{"formula": "Sr2Sn3O8", "sg": "C2/m", "case": "(110) surface, 16.7 Å film", "xc": "r²SCAN", "calculated energy band gap [eV]": 2.54}